1. SeSnZn (space group P3m1, trigonal): HSE06 hybrid DFT elastic tensor component C13 41.44 GPa, elastic tensor component C33 84.56 GPa, elastic tensor component C44 25.71 GPa, Poisson's ratio (Voigt–Reuss–Hill average) 0.306, speed of sound (longitudinal, polycrystalline) 3.571 km/s, v_t (polycrystal) 1.889 km/s
2. B3Ga4P7 (space group R3m, rhombohedral): DFT (PBEsol) elastic tensor component C13 50.01 GPa, elastic tensor component C33 263.3 GPa, elastic tensor component C44 65.94 GPa, Poisson's ratio (Voigt–Reuss–Hill average) 0.222, Vickers hardness (empirical model) 10.99 GPa, speed of sound (longitudinal, polycrystalline) 7.272 km/s
3. FeNb2O9Sr3 (space group P-3m1, trigonal): r2SCAN meta-GGA elastic tensor component C13 116.8 GPa, elastic tensor component C33 276.7 GPa, elastic tensor component C44 71.93 GPa, highest spin moment of any atom 3.778 μB, Poisson's ratio (Voigt–Reuss–Hill average) 0.301, speed of sound (longitudinal, polycrystalline) 6.914 km/s
4. YMnPb (space group P63/mmc): HSE06 hybrid DFT elastic tensor component C13 35.19 GPa, elastic tensor component C33 92.04 GPa, elastic tensor component C44 49.65 GPa, highest spin moment of any atom 4.574 μB, Poisson's ratio (Voigt–Reuss–Hill average) 0.225, speed of sound (longitudinal, polycrystalline) 3.753 km/s
5. C4Sn3Ti (space group R3m, rhombohedral): DFT (PBEsol) elastic tensor component C13 71.49 GPa, elastic tensor component C33 268.5 GPa, elastic tensor component C44 52.83 GPa, Poisson's ratio (Voigt–Reuss–Hill average) 0.287, speed of sound (longitudinal, polycrystalline) 6.199 km/s, v_t (polycrystal) 3.385 km/s
6. CsKS (space group P4_2/mmc, tetragonal): DFT (PBEsol) elastic tensor component C13 10.36 GPa, elastic tensor component C33 31.12 GPa, elastic tensor component C44 2.83 GPa, Poisson's ratio (Voigt–Reuss–Hill average) 0.358, speed of sound (longitudinal, polycrystalline) 2.899 km/s, v_t (polycrystal) 1.364 km/s
7. PbCaS2 (space group R-3m): WC elastic tensor component C13 44.77 GPa, elastic tensor component C33 97.82 GPa, elastic tensor component C44 49.89 GPa, Poisson's ratio (Voigt–Reuss–Hill average) 0.254, speed of sound (longitudinal, polycrystalline) 4.537 km/s, v_t (polycrystal) 2.604 km/s
8. CoZr2 (space group I4/mmm, tetragonal): HSE06 hybrid DFT elastic tensor component C13 73.24 GPa, elastic tensor component C33 177.2 GPa, elastic tensor component C44 73.06 GPa, highest spin moment of any atom 1.796 μB, Poisson's ratio (Voigt–Reuss–Hill average) 0.256, speed of sound (longitudinal, polycrystalline) 5.295 km/s